First-principles data

DFT (PBE) gives hexagonal ordered Ge1.5Si1.5N4 (P-6) (+1.5% biaxial strain in the (0001) plane) an energy relative to the unstrained cell of 7.099 meV/atom and a mean in-plane stress, positive in tension of 6.608 GPa.
SevenNet-0 (machine-learned potential) gives orthorhombic AuCuSn8 (C222) (+0.8% uniaxial strain along [010]) an energy relative to the unstrained cell of 0.136 meV/atom and a uniaxial stress, positive in tension of 0.231 GPa.
DFT (PBEsol) gives orthorhombic W2MoSi6 (C222) (-3% biaxial strain in the (010) plane, other dimensions held) an energy relative to the unstrained cell of 48.14 meV/atom and a mean in-plane stress, positive in tension of -20.64 GPa.
PET-OMat-S (machine-learned potential) predicts that rhombohedral Be3MnAu3Hg (R3) (-1.5% biaxial strain in the (0001) plane) has an energy relative to the unstrained cell of 3.504 meV/atom and a mean in-plane stress, positive in tension of -2.539 GPa.
SevenNet-0 (machine-learned potential) gives tetragonal ScGaB2N4 (P-42m) (+0.8% uniaxial strain along [110]) an energy relative to the unstrained cell of 0.556 meV/atom and a uniaxial stress, positive in tension of 2.444 GPa.
PET-OMat-S+D3(BJ) (machine-learned potential) gives K3TaNb2O9 (Cmmm) (+1% uniaxial strain along [010], other dimensions held) an energy relative to the unstrained cell of 1.301 meV/atom and a uniaxial stress, positive in tension of 3.162 GPa.
GFN1-xTB (tight binding) predicts that trigonal ordered MoS0.5Se1.5 (P3m1) (+3% biaxial strain in the (0001) plane) (remark: doubtful: it relaxed to a cell whose proportions differ from the given one's by over 8%) has an energy relative to the unstrained cell of 16.56 meV/atom and a mean in-plane stress, positive in tension of 4.349 GPa.
SevenNet-0 (machine-learned potential) predicts that monoclinic HfMo3N4 (P2/m) (+4.5% shear strain between [001] and [010]) has an energy relative to the unstrained cell of 7.308 meV/atom and a shear stress of 4.990 GPa.
PET-MAD-S 1.6 (machine-learned potential) gives hexagonal titanium aluminum carbide 312 (P63/mmc) (+1% biaxial strain in the (0001) plane) an energy relative to the unstrained cell of 2.841 meV/atom and a mean in-plane stress, positive in tension of 3.553 GPa.
MACE-MPA-0 (machine-learned potential) gives hexagonal Ru5Pt3 (P-6m2) (+1% biaxial strain in the (0001) plane) an energy relative to the unstrained cell of 5.450 meV/atom and a mean in-plane stress, positive in tension of 5.834 GPa.
DFT (PBE) gives wurtzite beryllium telluride (-1.5% biaxial strain in the (0001) plane) an energy relative to the unstrained cell of 5.120 meV/atom and a mean in-plane stress, positive in tension of -2.249 GPa.
PET-OMat-S (machine-learned potential) gives monoclinic PtPd2NiSi4 (Pm) (-1.6% biaxial strain in the (001) plane) an energy relative to the unstrained cell of 4.818 meV/atom and a mean in-plane stress, positive in tension of -3.387 GPa.
CHGNet 0.3.0 (machine-learned potential) predicts that gamma′-TaCo3 (+1.5% biaxial strain in the (111) plane) has an energy relative to the unstrained cell of 5.044 meV/atom and a mean in-plane stress, positive in tension of 4.406 GPa.
PET-OMat-S (machine-learned potential) predicts that orthorhombic Na3BiO4 (Cmmm) (-0.8% biaxial strain in the (001) plane) has an energy relative to the unstrained cell of 0.696 meV/atom and a mean in-plane stress, positive in tension of -1.006 GPa.
PET-OMat-S (machine-learned potential) predicts that triclinic SnGeSi2O8 (P1) (+1.5% biaxial strain in the (001) plane) has an energy relative to the unstrained cell of 2.319 meV/atom and a mean in-plane stress, positive in tension of 1.450 GPa.
r²SCAN+D3(BJ) gives orthorhombic selenium (Pmma) (-1.5% biaxial strain in the (001) plane) (remark: doubtful) an energy relative to the unstrained cell of 5.534 meV/atom.
PET-OMat-S (machine-learned potential) predicts that monoclinic AuCu3Ge4 (P2/m) (-3% uniaxial strain along [100]) has an energy relative to the unstrained cell of 6.377 meV/atom and a uniaxial stress, positive in tension of -4.189 GPa.
DFT (PBEsol) predicts that 4H-silicon carbide (+1% uniaxial strain along [0001]) has an energy relative to the unstrained cell of 1.622 meV/atom and a uniaxial stress, positive in tension of 5.264 GPa.
DFT (PBEsol) predicts that orthorhombic CoCu (Pmm2) (+1.5% biaxial strain in the (001) plane, other dimensions held) (remark: doubtful) has an energy relative to the unstrained cell of 5.673 meV/atom.
SevenNet-0 (machine-learned potential) predicts that orthorhombic In2AlN3 (Cmc21) (+3% biaxial strain in the (001) plane, other dimensions held) has an energy relative to the unstrained cell of 25.45 meV/atom and a mean in-plane stress, positive in tension of 9.006 GPa.
PBEsol+D3(BJ) gives orthorhombic Mg2Cd2S3Se (Cmmm) (+2% biaxial strain in the (010) plane, other dimensions held) an energy relative to the unstrained cell of 9.398 meV/atom and a mean in-plane stress, positive in tension of 3.742 GPa.
GFN1-xTB (tight binding) predicts that monoclinic ordered Si0.5Ge0.2Sn0.3 (Cm) (+3% biaxial strain in the (001) plane) has an energy relative to the unstrained cell of 13.63 meV/atom and a mean in-plane stress, positive in tension of 2.821 GPa.
EAM (force field) predicts that orthorhombic Fe5Ni (Cmmm) (+0.5% uniaxial strain along [100]) has an energy relative to the unstrained cell of 0.113 meV/atom and a uniaxial stress, positive in tension of 0.639 GPa.
DFT (PBEsol) predicts that triclinic TeSe5 (P1) (-3% uniaxial strain along [001], other dimensions held) has an energy relative to the unstrained cell of 7.417 meV/atom and a uniaxial stress, positive in tension of -3.201 GPa.